First-principles data

formula; space group; system; measured; theory; calculated electronic band gap [eV]
marcasite-type RuAs2; -; -; band gap = 0.8 eV; HSE06; 1.04
ZnSiN2; R3m, rhombohedral; -; -; HSE06@PBE; 2.06
ordered MgTe0.75S0.25; Cm, monoclinic; -; -; AM05; 1.91
c-Si; -; -; band gap = 1.1 eV (crystalline); GW (G0W0@PBE); 1.13
Ag3Pd3AuSb; Pmmm, orthorhombic; -; -; PBE; 0.00
CSi7; Cm, monoclinic; (001) plane strained biaxially by -0.75%; -; GFN1-xTB (tight binding); 0.00
Sn3S2Se4; P-3m1, trigonal; P-3m1 configuration, 33% heteroatomic pairs; -; PBE+D3(BJ); 0.54
LiSbSe2; I41/amd, tetragonal; (100) plane strained biaxially by -1.5%; -; HSEsol; 0.00